Computed values

short-circuited RuO2(101)/P4mm-PbZr0.5Ti0.5O3(001)/RuO2(101) heterostructure with O-terminated RuO2 at both interfaces, 11 cation planes thick, ending in (Zr,Ti)O2, ordered alloy, rutile RuO2 strained to fit the film, abrupt single-domain model, at the interface that the polarization points toward by r²SCAN+rVV10 (remark: not checked against measurements; the electrode is strained by up to 5.5%; an electrode reconstructed; the film reconstructed here) => areal density of contacts between titanium in the film and oxygen in the electrode 3.1 per nm², shortest Ti(film)–O(electrode) distance 1.81 Å, mean interfacial bond length between film Ti and electrode O 1.84 Å, areal density of contacts between zirconium in the film and oxygen in the electrode 5.2 per nm², shortest Zr(film)–O(electrode) distance 1.96 Å, mean interfacial bond length between film Zr and electrode O 2.14 Å